Simulation summary

When the Zr-W-Ir compound ZrWIr₆ (P4/mmm, no. 123) is calculated with DFT-HSE06, the density of states within about 0.2 eV of the Fermi energy is 0.230 states/eV per atom.